DFT results

r2SCAN gives triclinic Ga$_2$Mg$_3$N$_8$P$_2$Zn [P1] a transverse speed of sound in a polycrystal of 4.707 km/s and an elastic Debye temperature of 704.0 K.